Simulation summary

HSE06+D3(BJ) predicts that CuInHf2O6 in R3 has a computed maximum gap around the Fermi energy of 2.909 eV and a computed E_gap (HOMO-LUMO) of 2.909 eV.